Computed values

r2SCAN meta-GGA predicts that lithium incorporated on the gallium sublattice (site 1 of 3) in Ga5Zr3 (Cmcm, No. 63) (substitution level 1/20) has a N(E) within ~0.4 eV of EF of 0.376 states/eV per atom.